Calculated properties

amorphous In-Ga oxide (In:Ga = 1:1), O atom (bonded to 3 Ga; 2.55 Å from the defect) at interstitial H (charge -1; as H on metal; nearest metals Ga at 1.6 Å, Ga at 2.0 Å, Ga at 2.8 Å, In at 3.2 Å and In at 3.2 Å) by r2SCAN meta-GGA (remark: such values missed their lab check; a learned potential made the glass; usually not the lowest form at this charge) -> C_Q(¹⁷O) 4.29 MHz, quadrupolar asymmetry parameter η_Q 0.72
near-interface Sn_Zn plus H in an a-Al2O3/a-InGaZn4O7 stack, 0.3 Å into the amorphous InGaZn4O7 from interface 1 by r2SCAN meta-GGA (remark: one site in one model; its depth differs with its charge; not checked against measurements) -> energy gain on capture of a free H atom (positive if bound), Fermi level at the a-InGaZn4O7 valence band maximum 3.98 eV, H binding energy with E_F at midgap of a-InGaZn4O7 (free-atom reference, positive = bound) 3.32 eV